First-principles data

HfNiSi3 in Cmmm
functional: r2SCAN, from the Fermi surface
mean plasma frequency: 3.44 eV